PBEsol on r2SCAN geometries predicts that an extra In atom in amorphous HfO2 (charge +2, Fermi level at mid-gap, mean over cells' lowest sites) (remark: not checked against measurements; a learned potential made the glass; charge or spin leaves the guest in some cells; the glass settled further in some cells) has an E_sol (ref. bulk In) of 1.17 eV and an E_sol vs. isolated In atom of -1.56 eV.
RPBE gives a single Bi adatom on clean NiAl(110) (remark: the same calculation in r2SCAN+rVV10 missed its lab check on barriers) an activation energy for adatom hopping along the easiest direction of 0.404 eV and an Ed (hopping, second easiest direction) of 0.476 eV.